Relaxed structures from a DFT study of interstitial Cu in Al2SbAs (P-4m2)

They can include metastable forms and reference structures, such as a clean host or a free molecule. Learned potentials proposed many of the starting structures, and made any amorphous part.

A periodic cell (Al24As12CuSb12, charge -1), relaxed in r2SCAN+rVV10 with forces of up to 0.16 eV/Å left:
49
Lattice="-4.1789 -8.3578 -5.9181 4.1789 -8.3578 5.9181 -8.3578 4.1789 5.9181" pbc="T T T"
As -6.371 -6.269 -2.936
Al -2.104 -12.536 -1.602
Al -6.291 -8.364 -1.593
Al -2.087 -8.362 -1.611
Al -6.274 -4.165 -1.613
Al -2.076 -4.172 -1.628
Sb -0.021 -12.557 0.019
Sb -8.349 -8.362 0.038
Sb -4.186 -8.345 -0.008
Sb -8.338 -4.187 0.029
Sb -4.17 -4.202 -0.023
Sb -0.034 0 0.018
Al -4.186 -10.451 1.574
Al -0.021 -10.435 1.582
Al -8.317 -6.276 1.637
Al -4.205 -6.265 1.612
Al -0.011 -6.271 1.599
Al -4.11 -2.105 1.575
Al 0.022 -2.114 1.598
Al -0.089 -14.617 1.663
Al -8.266 -2.08 1.659
As -6.265 -10.475 2.94
As -2.102 -10.442 2.944
As 2.074 -10.443 2.936
As -10.437 -2.096 2.941
As -10.43 -6.274 2.956
As -6.258 -6.304 3.024
As -2.1 -6.27 2.953
As -6.158 -2.121 2.967
As -2.053 -2.095 2.963
Al -6.276 -12.535 4.305
Al -2.083 -8.353 4.309
Al 2.075 -8.352 4.284
Al -6.241 -4.201 4.314
Al -2.099 -4.185 4.317
Al -6.237 -0.047 4.322
Al -6.267 -8.457 4.36
Sb -4.158 -8.386 5.933
Sb 0.007 -8.364 5.906
Sb -8.349 -4.166 5.907
Sb -4.172 -4.21 5.943
Sb -0.014 -4.201 5.921
Sb -8.346 -0.017 5.906
Cu -6.274 -10.812 6.279
Al -4.178 -6.299 7.535
Al -0.074 -6.293 7.524
Al -4.177 -2.112 7.516
As -2.12 -6.32 8.926
As -6.269 -2.082 8.868

A periodic cell (Al48As24CuSb24, charge +1), relaxed in r2SCAN+rVV10:
97
Lattice="0 8.3578 11.8363 8.3578 -12.5367 0 8.3578 12.5367 0" pbc="T T T"
Sb 8.347 -8.358 0.009
Sb 4.189 -4.195 0.009
Sb 8.358 -4.19 0.003
Sb 12.542 -4.189 0.002
Sb 4.262 -0.048 0.014
Sb 8.353 -0.011 0.008
Sb 12.546 -0.01 0.005
Sb 16.639 -0.049 0.013
Sb 4.194 4.174 0.005
Sb 8.364 4.175 0.01
Sb 12.537 4.172 0.007
Sb 8.355 8.34 0.007
Cu 2.091 1.185 0.699
Al 8.252 -10.423 1.631
Al 8.349 -6.267 1.606
Al 4.192 -2.134 1.635
Al 8.361 -2.105 1.601
Al 12.539 -2.104 1.6
Al 4.29 2.113 1.633
Al 8.374 2.083 1.598
Al 12.526 2.083 1.598
Al 4.194 6.267 1.602
Al 8.362 6.258 1.611
Al 12.539 6.256 1.608
Al 8.351 10.4 1.633
As 10.451 -6.248 2.944
As 6.267 -6.279 2.972
As 6.282 -2.108 2.979
As 10.45 -2.086 2.961
As 2.092 2.077 2.991
As 6.319 2.073 3.015
As 10.45 2.084 2.967
As 14.581 2.073 3.014
As 6.274 6.258 2.972
As 10.45 6.258 2.968
As 6.26 10.43 2.978
As 10.45 10.437 2.968
Al 6.273 -4.196 4.339
Al 10.448 -4.171 4.326
Al 2.091 -0.035 4.35
Al 10.45 -0.004 4.328
Al 2.091 4.236 4.318
Al 6.279 4.186 4.35
Al 10.448 4.172 4.331
Al 14.62 4.185 4.35
Al 6.271 8.342 4.338
Al 10.449 8.34 4.333
Al 6.281 -0.032 4.354
Al 14.62 -0.032 4.354
Sb 8.366 -4.188 5.925
Sb 4.183 -0.001 5.928
Sb 8.374 -0.008 5.934
Sb 12.527 -0.009 5.934
Sb 0.009 4.17 5.922
Sb 4.175 4.17 5.92
Sb 8.369 4.17 5.937
Sb 12.53 4.17 5.934
Sb 4.177 8.344 5.921
Sb 8.362 8.349 5.926
Sb 12.539 8.344 5.923
Sb 8.359 12.535 5.931
Al 8.364 -6.272 7.52
Al 8.366 -2.1 7.515
Al 4.177 2.086 7.524
Al 8.365 2.079 7.53
Al 12.536 2.079 7.528
Al 4.179 6.263 7.52
Al 8.368 6.263 7.524
Al 12.532 6.26 7.524
Al 4.178 10.433 7.512
Al 8.376 10.441 7.514
Al 12.525 10.44 7.51
Al 8.366 14.623 7.526
As 6.267 -2.065 8.859
As 10.452 -2.108 8.888
As 6.269 2.094 8.881
As 10.451 2.071 8.899
As 2.092 6.243 8.897
As 6.268 6.266 8.879
As 10.45 6.257 8.892
As 14.631 6.266 8.879
As 10.451 10.437 8.891
As 6.274 10.471 8.86
As 6.272 14.63 8.881
As 10.45 14.617 8.889
Al 6.258 0.009 10.243
Al 6.272 4.178 10.248
Al 14.627 4.178 10.247
Al 2.093 8.332 10.229
Al 10.448 8.345 10.25
Al 6.318 8.385 10.181
Al 14.581 8.385 10.179
Al 6.285 12.545 10.244
Al 10.449 12.527 10.249
Al 10.448 -0.021 10.258
Al 2.093 4.156 10.265
Al 10.449 4.166 10.252

A periodic cell (Al48As24CuSb24, charge -1), relaxed in r2SCAN+rVV10:
97
Lattice="0 8.3578 11.8363 8.3578 -12.5367 0 8.3578 12.5367 0" pbc="T T T"
Sb 4.153 -0.006 0.003
Sb 12.541 -0.006 0.028
Al 8.266 -10.412 1.574
Al 8.355 -6.255 1.576
Al 4.173 -2.094 1.607
Al 8.355 -2.081 1.583
Al 12.483 -2.13 1.594
Al 4.167 2.093 1.593
Al 8.347 2.08 1.585
Al 12.483 2.128 1.583
Al 4.166 6.256 1.585
Al 8.351 6.26 1.575
Al 12.529 6.274 1.586
Al 8.273 10.436 1.596
Cu 8.788 12.559 2.667
As 6.266 -6.228 2.942
As 6.272 -2.08 2.946
As 6.263 2.075 2.943
As 14.545 2.201 2.926
As 6.262 6.228 2.941
As 10.435 6.263 2.947
As 6.186 10.331 2.934
As 10.434 -6.265 2.953
As 10.417 -2.086 2.965
As 2.089 2.096 2.958
As 10.416 2.084 2.957
As 10.453 10.433 2.965
Al 6.646 12.534 4.05
Al 6.258 -4.156 4.316
Al 10.438 -4.177 4.318
Al 6.322 -0.002 4.308
Al 10.53 0.001 4.339
Al 2.068 4.183 4.318
Al 6.261 4.153 4.308
Al 10.436 4.175 4.309
Al 14.584 4.236 4.312
Al 6.223 8.297 4.316
Al 10.431 8.346 4.321
Al 2.101 -0.006 4.438
Sb 12.76 0.005 5.746
Sb 8.346 -4.174 5.917
Sb 4.253 0.002 5.926
Sb 8.41 -0.004 5.901
Sb 4.17 4.173 5.9
Sb 8.348 4.18 5.912
Sb 12.513 4.186 5.919
Sb 16.686 4.172 5.907
Sb 4.158 8.348 5.931
Sb 8.329 8.37 5.906
Sb 12.524 8.355 5.914
Sb 8.385 12.53 6.047
Al 12.559 2.032 7.431
Al 4.204 10.515 7.43
Al 8.346 -6.272 7.504
Al 8.365 -2.081 7.511
Al 4.187 2.099 7.511
Al 8.364 2.081 7.496
Al 4.17 6.253 7.51
Al 8.347 6.281 7.502
Al 12.519 6.265 7.514
Al 12.54 10.444 7.511
Al 8.351 10.422 7.568
Al 8.348 14.647 7.555
As 10.482 -2.068 8.828
As 10.47 2.075 8.822
As 6.267 -2.083 8.87
As 6.277 2.097 8.867
As 2.083 6.261 8.863
As 6.26 6.269 8.872
As 10.433 6.271 8.872
As 14.61 6.259 8.867
As 6.24 10.434 8.879
As 10.463 10.426 8.887
As 6.243 14.634 8.873
As 10.459 14.649 8.873
Al 6.265 0.009 10.227
Al 10.458 0.005 10.203
Al 2.103 4.187 10.24
Al 6.271 4.181 10.234
Al 10.455 4.157 10.197
Al 14.611 4.175 10.237
Al 2.098 8.374 10.185
Al 6.242 8.354 10.244
Al 14.594 8.355 10.213
Al 6.267 12.534 10.224
Al 10.44 12.544 10.209
Al 10.463 8.346 10.255
Sb 8.351 -4.172 11.749
Sb 8.371 0.022 11.8
Sb 4.187 4.188 11.835
Sb 8.373 4.189 11.811
Sb 12.517 4.163 11.818
Sb 8.35 8.358 11.817
Sb 4.176 12.528 11.819
Sb 8.36 12.526 11.817
Sb 12.521 12.553 11.804
Sb 8.36 16.711 11.817

A periodic cell (Al48As24CuSb24, atomic moments summing to 0.3 μB), relaxed in r2SCAN+rVV10:
97
Lattice="0 8.3578 11.8363 8.3578 -12.5367 0 8.3578 12.5367 0" pbc="T T T"
Sb 8.342 -8.372 0.018
Sb 4.177 -4.194 0.017
Sb 8.361 -4.184 0.011
Sb 12.54 -4.185 0.013
Sb 4.208 -0.016 0.019
Sb 8.358 -0.003 0.012
Sb 12.54 -0.007 0.011
Sb 16.69 -0.015 0.019
Sb 4.2 4.163 0.023
Sb 8.362 4.168 0.008
Sb 12.538 4.165 0.01
Sb 8.363 8.346 0.014
Cu 2.088 1.706 0.377
Al 8.268 -10.44 1.65
Al 8.355 -6.271 1.607
Al 4.181 -2.109 1.621
Al 8.356 -2.093 1.607
Al 12.542 -2.096 1.609
Al 8.382 2.083 1.609
Al 12.514 2.081 1.611
Al 4.187 6.264 1.609
Al 8.36 6.256 1.608
Al 12.539 6.252 1.611
Al 8.359 10.428 1.62
Al 4.274 2.095 1.651
As 6.27 -6.276 2.974
As 10.448 -6.266 2.96
As 6.27 -2.103 2.979
As 10.449 -2.095 2.965
As 2.093 2.081 2.962
As 6.332 2.079 3.016
As 10.447 2.085 2.985
As 14.567 2.079 3.014
As 6.273 6.258 2.973
As 10.448 6.258 2.97
As 6.27 10.433 2.979
As 10.448 10.43 2.974
Al 6.27 -4.192 4.341
Al 10.449 -4.181 4.331
Al 2.091 -0.017 4.325
Al 10.448 -0.011 4.335
Al 2.092 4.19 4.32
Al 10.452 4.176 4.344
Al 6.269 8.343 4.339
Al 10.448 8.341 4.34
Al 6.283 -0.024 4.353
Al 14.618 -0.023 4.35
Al 6.283 4.183 4.354
Al 14.614 4.184 4.352
Sb 8.365 -4.195 5.93
Sb 4.177 -0.01 5.924
Sb 8.371 -0.006 5.942
Sb 12.529 -0.009 5.94
Sb 4.177 4.171 5.924
Sb 8.368 4.173 5.947
Sb 12.534 4.167 5.95
Sb 4.177 8.343 5.932
Sb 8.359 8.35 5.933
Sb 12.538 8.348 5.935
Sb 8.366 12.525 5.926
Sb 8.364 16.707 5.923
Al 8.358 -6.282 7.526
Al 8.36 -2.103 7.52
Al 4.181 2.08 7.522
Al 8.369 2.082 7.543
Al 12.53 2.078 7.545
Al 4.18 6.253 7.526
Al 8.366 6.266 7.538
Al 12.532 6.261 7.537
Al 4.181 10.434 7.524
Al 8.365 10.439 7.527
Al 12.535 10.442 7.525
Al 8.363 14.618 7.523
As 6.27 -2.088 8.884
As 10.447 -2.113 8.877
As 6.268 2.091 8.89
As 10.448 2.059 8.918
As 2.09 6.239 8.889
As 6.268 6.263 8.889
As 10.449 6.265 8.906
As 14.628 6.263 8.89
As 6.272 10.448 8.885
As 10.45 10.436 8.891
As 6.275 14.626 8.888
As 10.451 14.609 8.888
Al 6.259 0 10.245
Al 2.091 8.344 10.235
Al 6.287 8.361 10.232
Al 14.611 8.362 10.231
Al 6.278 12.537 10.246
Al 10.452 -0.063 10.285
Al 2.091 4.156 10.25
Al 6.267 4.176 10.258
Al 10.451 4.164 10.251
Al 14.629 4.175 10.256
Al 10.447 8.354 10.259
Al 10.451 12.523 10.251

A periodic cell (Al24As12CuSb12, charge -1), relaxed in r2SCAN+rVV10:
49
Lattice="-4.1789 -8.3578 -5.9181 4.1789 -8.3578 5.9181 -8.3578 4.1789 5.9181" pbc="T T T"
As -6.315 -6.234 -2.969
Cu -4.161 -8.37 -2.947
Al -2.066 -12.551 -1.608
Al -2.09 -8.365 -1.583
Al -6.239 -8.341 -1.595
Al -6.296 -4.166 -1.605
Al -2.092 -4.178 -1.605
Sb -4.168 -12.52 -0.012
Sb 0 -12.547 0.017
Sb -8.368 -4.173 0.017
Sb -4.192 -4.189 -0.017
Sb -0.019 -4.174 0.017
Sb -4.161 -8.336 0.081
Al -0.018 -14.669 1.582
Al -4.171 -10.451 1.617
Al -0.01 -10.447 1.583
Al -8.334 -6.285 1.595
Al 0.01 -6.266 1.584
Al -4.15 -6.24 1.636
Al -8.359 -2.07 1.607
Al -4.195 -2.113 1.592
Al 0.001 -2.067 1.592
As 2.066 -10.463 2.949
As -6.274 -10.439 2.956
As -2.08 -10.436 2.973
As -10.405 -6.298 2.958
As -6.256 -6.266 2.968
As -2.054 -6.261 2.976
As -10.438 -2.083 2.961
As -6.274 -2.09 2.952
As -2.118 -2.096 2.954
Al -6.259 -12.544 4.295
Al -6.273 -8.353 4.323
Al 2.064 -8.365 4.273
Al -2.076 -8.35 4.318
Al -6.244 -4.173 4.317
Al -2.086 -4.172 4.312
Al -6.297 -0.006 4.316
Sb -4.171 -8.358 5.907
Sb 0.008 -8.363 5.928
Sb -8.334 -4.178 5.91
Sb -4.16 -4.18 5.93
Sb -4.185 0.004 5.892
Al -4.204 -6.277 7.514
Al -0.032 -6.253 7.498
Al -4.179 -2.075 7.503
As -2.112 -6.282 8.862
As -6.262 -2.085 8.863
Sb -4.196 -4.198 11.753

A periodic cell (Al24As12CuSb12, atomic moments summing to 0.2 μB), relaxed in r2SCAN+rVV10 with forces of up to 0.10 eV/Å left:
49
Lattice="-4.1789 -8.3578 -5.9181 4.1789 -8.3578 5.9181 -8.3578 4.1789 5.9181" pbc="T T T"
As -6.25 -6.273 -2.965
Al -2.129 -12.498 -1.66
Al -6.276 -8.359 -1.608
Al -2.103 -8.348 -1.609
Al -6.284 -4.194 -1.596
Al -2.094 -4.19 -1.611
Sb -0.058 -12.554 -0.005
Sb -4.188 -8.364 -0.006
Sb -0.018 -8.377 0.009
Sb -8.361 -4.182 0.008
Sb -4.185 -4.171 -0.012
Al 0.009 -14.655 1.593
Al -4.229 -10.456 1.585
Al -0.114 -10.433 1.645
Al -8.372 -6.278 1.581
Al -4.193 -6.268 1.571
Al -0.015 -6.258 1.571
Al -8.34 -2.111 1.622
Al -4.204 -2.095 1.6
Al -0.026 -2.085 1.581
As -6.279 -6.293 2.93
As -10.462 -6.237 2.928
As -2.103 -6.244 2.927
As -10.444 -2.09 2.948
As -2.105 -2.083 2.947
As -6.292 -10.486 2.971
As -2.18 -10.447 2.991
As -6.269 -2.127 2.993
Al -6.26 -12.566 4.315
Al -6.274 -8.368 4.281
Al -2.079 -8.316 4.275
Al 2.08 -8.32 4.281
Al -6.275 -4.253 4.34
Al -2.083 -4.165 4.301
Al -6.258 -0.033 4.316
Sb -4.147 -8.376 5.922
Sb -0.005 -8.379 5.896
Sb -4.155 -4.193 5.924
Sb 0.003 -4.182 5.906
Sb -8.357 0.01 5.903
Sb -4.177 -0.014 5.921
Cu -6.287 -6.871 6.423
Al 0.046 -6.282 7.486
Al -4.185 -2.097 7.513
Al -4.079 -6.248 7.556
As -6.283 -2.062 8.846
As -6.267 -6.271 8.868
As -2.006 -6.3 8.892
Sb -4.191 -4.191 11.808

A periodic cell (Al24As12CuSb12, charge +1), relaxed in HSE06:
49
Lattice="-4.1789 -8.3578 -5.9181 4.1789 -8.3578 5.9181 -8.3578 4.1789 5.9181" pbc="T T T"
As -6.325 -6.267 -2.919
As -2.092 -6.26 -2.941
Al -6.23 -4.126 -1.651
Al -2.1 -12.528 -1.605
Al -6.271 -8.373 -1.583
Al -2.097 -8.377 -1.592
Al -2.105 -4.108 -1.611
Sb -0.007 -12.539 -0.007
Sb -8.348 -8.368 0.017
Sb -4.182 -8.36 -0.001
Sb -8.276 -4.215 0.014
Sb -4.185 -4.188 -0.008
Cu -10.45 -2.972 0.673
Al -0.115 -14.596 1.618
Al -4.187 -10.45 1.58
Al -0.01 -10.434 1.565
Al -8.342 -6.303 1.627
Al -4.18 -6.279 1.591
Al -0.024 -6.265 1.57
Al -8.244 -2.062 1.638
Al -4.151 -2.095 1.576
Al -0.005 -2.119 1.6
As -2.092 -10.416 2.932
As -10.448 -6.264 2.948
As -6.263 -10.467 2.968
As -6.252 -6.293 2.979
As -2.092 -6.261 2.953
As -6.2 -2.11 3.001
As -2.083 -2.092 2.962
Al 2.03 -8.304 4.249
Al -6.265 -12.568 4.299
Al -6.251 -8.385 4.337
Al -2.079 -8.342 4.314
Al -6.247 -4.21 4.342
Al -2.084 -4.18 4.317
Al -6.255 -0.012 4.346
Sb -4.153 -8.364 5.934
Sb 0.005 -8.355 5.917
Sb 4.091 -8.389 5.907
Sb -8.356 -4.172 5.899
Sb -4.157 -4.186 5.926
Sb 0.001 -4.179 5.916
Sb -8.373 -0.004 5.895
Al -4.175 -6.263 7.513
Al -0.019 -6.264 7.498
Al -4.174 -2.101 7.51
As -6.279 -6.233 8.848
As -6.28 -2.052 8.84
As -2.09 -6.297 8.887

A periodic cell (Al24As12CuSb12, net moment 1 μB), relaxed in HSE06:
49
Lattice="-4.1789 -8.3578 -5.9181 4.1789 -8.3578 5.9181 -8.3578 4.1789 5.9181" pbc="T T T"
As -6.354 -6.27 -2.918
Al -2.098 -12.546 -1.596
Al -6.283 -8.374 -1.584
Al -2.088 -8.373 -1.604
Al -6.27 -4.152 -1.609
Al -2.09 -4.158 -1.611
Sb -0.01 -12.554 0.015
Sb -8.35 -8.369 0.029
Sb -4.181 -8.356 -0.008
Sb -8.335 -4.193 0.026
Sb -4.181 -4.195 -0.012
Sb -0.035 -0.005 0.009
Al -4.182 -10.453 1.575
Al -0.01 -10.438 1.581
Al -8.337 -6.288 1.626
Al -4.192 -6.275 1.597
Al -0.014 -6.271 1.585
Al -4.131 -2.101 1.575
Al 0.017 -2.111 1.597
Al -0.105 -14.615 1.655
Al -8.252 -2.08 1.657
As -2.097 -10.439 2.944
As 2.077 -10.438 2.946
As -6.265 -10.476 2.95
As -10.438 -6.281 2.961
As -6.258 -6.295 2.994
As -2.096 -6.271 2.954
As -10.441 -2.091 2.951
As -6.175 -2.12 2.992
As -2.065 -2.097 2.96
Al -6.272 -12.561 4.296
Al -6.26 -8.425 4.346
Al -2.084 -8.355 4.313
Al 2.068 -8.341 4.29
Al -6.242 -4.211 4.334
Al -2.09 -4.186 4.319
Al -6.247 -0.033 4.338
Sb -4.159 -8.382 5.937
Sb 0.003 -8.365 5.91
Sb -8.352 -4.174 5.905
Sb -4.163 -4.202 5.935
Sb -0.006 -4.194 5.92
Sb -8.356 -0.01 5.906
Cu -6.274 -10.84 6.296
Al -4.185 -6.285 7.523
Al -0.047 -6.285 7.509
Al -4.181 -2.11 7.512
As -2.108 -6.32 8.897
As -6.274 -2.082 8.863

A periodic cell (Al24As12CuSb12, charge -1), relaxed in HSE06:
49
Lattice="-4.1789 -8.3578 -5.9181 4.1789 -8.3578 5.9181 -8.3578 4.1789 5.9181" pbc="T T T"
Cu -3.755 -8.342 -3.253
As -2.1 -6.281 -2.963
As -6.336 -6.178 -2.995
Al -5.906 -8.358 -1.832
Al -2.078 -12.529 -1.626
Al -6.288 -4.154 -1.596
Al -2.079 -4.194 -1.594
Al -2.05 -8.381 -1.498
Sb -8.158 -8.354 -0.149
Sb -4.168 -12.505 -0.023
Sb -8.363 -4.175 0.015
Sb -4.183 -4.208 -0.024
Sb -4.12 -8.348 0.122
Al -0.095 -14.59 1.545
Al -8.315 -6.33 1.534
Al -4.16 -10.456 1.631
Al 0.005 -10.449 1.586
Al 0.027 -6.254 1.583
Al -4.139 -6.246 1.641
Al -8.368 -2.084 1.608
Al -4.212 -2.127 1.565
Al -0.07 -2.121 1.57
As -10.404 -6.284 2.915
As -2.149 -2.174 2.924
As -6.273 -2.09 2.946
As 2.076 -10.469 2.96
As -6.268 -10.445 2.955
As -2.065 -10.435 2.978
As -6.249 -6.261 2.955
As -2.041 -6.27 2.978
Al -6.257 -12.542 4.304
Al -2.07 -8.353 4.324
Al -6.243 -8.35 4.306
Al 2.061 -8.35 4.268
Al -6.216 -4.174 4.306
Al -2.091 -4.196 4.324
Al -6.188 -0.009 4.33
Sb -4.166 -8.363 5.915
Sb 0.012 -8.356 5.927
Sb -8.344 -8.326 5.884
Sb -8.275 -4.175 5.93
Sb -4.156 -4.185 5.939
Sb -8.317 -0.019 5.889
Al -4.146 -2.027 7.442
Al -4.197 -6.279 7.518
Al -0.044 -6.233 7.483
As -6.229 -2.065 8.84
As -2.106 -6.28 8.867
Sb -4.206 -4.189 11.753

A periodic cell (Al24As12CuSb12, charge +1), relaxed in DD-RSH-CAM:
49
Lattice="-4.1789 -8.3578 -5.9181 4.1789 -8.3578 5.9181 -8.3578 4.1789 5.9181" pbc="T T T"
As -6.332 -6.268 -2.915
As -2.093 -6.25 -2.939
Al -6.225 -4.128 -1.651
Al -2.098 -12.527 -1.606
Al -6.271 -8.374 -1.583
Al -2.097 -8.37 -1.595
Al -2.104 -4.107 -1.606
Sb -4.177 -12.535 -0.003
Sb -0.005 -12.543 -0.005
Sb -8.347 -8.368 0.02
Sb -4.181 -8.36 0
Sb -8.27 -4.211 0.007
Sb -4.184 -4.188 -0.004
Sb -0.013 -4.182 -0.02
Cu -10.45 -2.951 0.657
Al -0.123 -14.598 1.626
Al -4.188 -10.45 1.583
Al -0.01 -10.435 1.565
Al -8.342 -6.298 1.624
Al -4.18 -6.279 1.592
Al -0.024 -6.266 1.571
Al -8.237 -2.065 1.647
Al -4.148 -2.094 1.577
Al -0.004 -2.114 1.597
As -2.092 -10.417 2.932
As -10.447 -6.261 2.948
As -6.263 -10.471 2.973
As -6.253 -6.292 2.977
As -2.093 -6.262 2.953
As -6.192 -2.11 3.007
As -2.08 -2.092 2.961
Al 2.025 -8.308 4.247
Al -6.265 -12.581 4.293
Al -6.251 -8.383 4.335
Al -2.082 -8.343 4.313
Al -6.247 -4.211 4.342
Al -2.083 -4.179 4.315
Al -6.254 -0.013 4.349
Sb -4.156 -8.37 5.936
Sb 0.001 -8.356 5.916
Sb 4.085 -8.386 5.899
Sb -8.357 -4.173 5.899
Sb -4.156 -4.186 5.926
Al -4.179 -6.266 7.511
Al -0.02 -6.264 7.495
Al -4.173 -2.101 7.513
As -6.28 -6.237 8.848
As -6.28 -2.053 8.841
As -2.092 -6.306 8.88

A periodic cell (Al24As12CuSb12, net moment 1 μB), relaxed in DD-RSH-CAM with forces of up to 0.19 eV/Å left:
49
Lattice="-4.1789 -8.3578 -5.9181 4.1789 -8.3578 5.9181 -8.3578 4.1789 5.9181" pbc="T T T"
As -6.36 -6.272 -2.914
Al -2.098 -12.548 -1.598
Al -6.282 -8.377 -1.585
Al -2.089 -8.372 -1.604
Al -6.266 -4.151 -1.612
Al -2.091 -4.158 -1.61
Sb -0.007 -12.555 0.015
Sb -8.348 -8.371 0.03
Sb -4.181 -8.358 -0.007
Sb -8.33 -4.193 0.023
Sb -4.181 -4.196 -0.011
Sb -0.04 -0.007 0.007
Al -4.183 -10.453 1.579
Al -0.009 -10.437 1.583
Al -8.342 -6.289 1.626
Al -4.188 -6.277 1.596
Al -0.015 -6.271 1.588
Al -4.129 -2.102 1.575
Al 0.018 -2.112 1.599
Al -0.113 -14.616 1.664
Al -8.245 -2.081 1.666
As -2.096 -10.44 2.942
As 2.076 -10.438 2.949
As -6.264 -10.477 2.96
As -10.438 -6.282 2.964
As -6.258 -6.284 2.985
As -2.096 -6.272 2.956
As -10.442 -2.09 2.952
As -6.169 -2.12 2.996
As -2.064 -2.096 2.959
Al -6.273 -12.577 4.289
Al -6.26 -8.406 4.332
Al -2.083 -8.358 4.309
Al 2.063 -8.34 4.288
Al -6.242 -4.209 4.338
Al -2.088 -4.185 4.316
Al -6.247 -0.035 4.341
Sb -4.16 -8.383 5.936
Sb 0.001 -8.365 5.911
Sb -8.353 -4.175 5.906
Sb -4.16 -4.201 5.936
Sb -0.006 -4.191 5.92
Sb -8.357 -0.011 5.907
Cu -6.274 -10.828 6.285
Al -4.19 -6.285 7.524
Al -0.047 -6.283 7.506
Al -4.179 -2.11 7.517
As -2.109 -6.329 8.891
As -6.274 -2.082 8.862

A periodic cell (Al24As12CuSb12, charge -1), relaxed in DD-RSH-CAM with forces of up to 0.13 eV/Å left:
49
Lattice="-4.1789 -8.3578 -5.9181 4.1789 -8.3578 5.9181 -8.3578 4.1789 5.9181" pbc="T T T"
Cu -3.818 -8.361 -3.187
As -2.103 -6.285 -2.967
As -6.305 -6.21 -2.99
Al -6.085 -8.356 -1.711
Al -2.074 -12.523 -1.63
Al -6.285 -4.16 -1.603
Al -2.089 -4.192 -1.613
Al -1.993 -8.368 -1.486
Sb -8.242 -8.347 -0.106
Sb -4.157 -12.519 -0.025
Sb -8.358 -4.175 0.01
Sb -4.179 -4.195 -0.029
Sb -4.124 -8.354 0.067
Al -0.067 -14.566 1.521
Al -0.048 -2.16 1.521
Al -4.16 -10.458 1.611
Al 0.014 -10.449 1.602
Al -8.328 -6.305 1.552
Al 0.037 -6.262 1.597
Al -4.136 -6.249 1.612
Al -8.366 -2.08 1.601
Al -4.189 -2.122 1.569
As -6.266 -10.441 2.949
As -10.417 -6.267 2.924
As -6.245 -6.263 2.937
As -6.263 -2.093 2.933
As -2.106 -2.144 2.925
As 2.089 -10.462 2.965
As -2.067 -10.435 2.969
As -2.041 -6.274 2.964
Al -6.256 -12.538 4.308
Al -2.07 -8.354 4.322
Al -6.24 -8.344 4.296
Al 2.064 -8.349 4.279
Al -6.191 -4.176 4.29
Al -2.076 -4.194 4.311
Al -6.219 -0.012 4.304
Sb -4.168 -8.362 5.91
Sb 0.011 -8.356 5.929
Sb -8.34 -8.301 5.876
Sb -8.232 -4.18 5.941
Sb -4.141 -4.179 5.932
Sb -8.332 -0.056 5.87
Al -4.189 -6.278 7.511
Al -0.03 -6.239 7.49
Al -4.152 -2.043 7.459
As -2.102 -6.275 8.868
As -6.227 -2.066 8.857
Sb -4.201 -4.186 11.774

A periodic cell (Al24As12CuSb12, charge -1), relaxed in r2SCAN+rVV10 with forces of up to 0.14 eV/Å left:
49
Lattice="-4.1789 -8.3578 -5.9181 4.1789 -8.3578 5.9181 -8.3578 4.1789 5.9181" pbc="T T T"
Cu -3.814 -8.362 -3.184
As -6.343 -6.183 -2.99
Al -5.972 -8.351 -1.79
Al -2.061 -12.535 -1.623
Al -6.288 -4.154 -1.599
Al -2.065 -4.185 -1.6
Al -2.06 -8.374 -1.534
Sb -8.179 -8.349 -0.139
Sb -4.164 -12.507 -0.028
Sb -8.362 -4.169 0.012
Sb -4.176 -4.207 -0.03
Sb -4.121 -8.342 0.111
Al -8.315 -6.319 1.54
Al -0.075 -14.64 1.578
Al -4.158 -10.455 1.626
Al 0.008 -10.45 1.576
Al 0.032 -6.26 1.579
Al -4.137 -6.244 1.642
Al -8.364 -2.075 1.602
Al -4.208 -2.126 1.568
Al -0.05 -2.093 1.586
As 2.079 -10.467 2.948
As -10.388 -6.293 2.921
As -2.147 -2.16 2.925
As -6.273 -2.084 2.944
As -6.266 -10.443 2.95
As -2.06 -10.435 2.971
As -6.251 -6.265 2.955
As -2.035 -6.266 2.973
As -10.441 -2.09 2.957
Al -6.256 -12.542 4.297
Al -6.252 -8.353 4.308
Al -2.056 -8.352 4.315
Al 2.068 -8.352 4.255
Al -6.219 -4.173 4.298
Al -2.088 -4.189 4.319
Al -6.204 -0.005 4.324
Sb -8.34 -8.357 5.909
Sb -4.157 -8.362 5.899
Sb 0.023 -8.359 5.924
Sb -8.286 -4.176 5.911
Sb -4.158 -4.183 5.935
Sb -8.318 -0.007 5.908
Al -4.146 -2.03 7.447
Al -4.194 -6.281 7.51
Al -0.042 -6.236 7.481
As -6.225 -2.066 8.836
As -2.106 -6.28 8.861
Sb -4.204 -4.195 11.743
